First-principles data

| crystal | symmetry | theory | remark | heat of formation [eV atom⁻¹] |
|---|---|---|---|---|
| Hg₇S₅Se₂ | I4̄m2 | PBEsol | - | -0.18 |
| Al2PBi | P3m1 | PBE+D3(BJ) | doubtful: it includes the strain energy of another functional's geometry | -0.07 |
| TaMo₂N₃ | P6̄m2 | PET-MAD-S 1.6 (machine-learned potential) | - | -0.70 |
| LuSbBi | C2 | SevenNet-0 (machine-learned potential) | - | -0.53 |
| Li₄NH | I4₁/a | PBE | - | -0.41 |
| CsKTe | F4̄3m | PBEsol | - | -0.99 |
| MnFePtNi | Pmmm | r2SCAN | doubtful: it includes the strain energy of another functional's geometry | -0.31 |
| CeIrAs | P63/mmc | PBE | doubtful: it includes the strain energy of another functional's geometry | -0.98 |
| CdMnTe2 | P4/mmm | r2SCAN | not the ground state; doubtful: it includes the strain energy of another functional's geometry | -0.43 |
| Ti₄InAlO₂ | P6̄m2 | MACE-MPA-0 (machine-learned potential) | - | -1.44 |
| ordered Zr₀.₅Ti₀.₅Si | Pmmm | PBE | doubtful: it includes the strain energy of another functional's geometry | -0.51 |
| Ag3Ni3Sn2 | R3m | PET-OMat-S (machine-learned potential) | - | 0.12 |
| La₂CoIn₅Ga₅ | I4̄m2 | r2SCAN | - | -0.33 |
| HfGeSi₄O₁₂ | C2 | PBEsol | - | -2.75 |
| CoNi3W8 | Pm-3m | PBE | - | 0.77 |
| GeBiGaSe₄ | I4̄m2 | PBE | - | -0.20 |
| GeSi3C4 | Pm | PBEsol | - | 0.68 |
| AlB₃N₄ | P6̄m2 | LDA | doubtful: it includes the strain energy of another functional's geometry | -1.04 |
| AgBi2 | Cmcm | PET-OMat-S (machine-learned potential) | - | 0.12 |
| Pt₃NiGeSi₃ | Pm | PBEsol | - | -0.63 |
| HfTiTaN₃ | P3m1 | PBEsol | doubtful: it includes the strain energy of another functional's geometry | -1.87 |
| SrAuBi | P6₃/mmc | PBEsol | doubtful: it includes the strain energy of another functional's geometry | -0.74 |
| P4As | I4/mmm | MACE-MPA-0 (machine-learned potential) | - | 0.37 |
| GeYSbS₄ | I4̄m2 | PBE | - | -0.80 |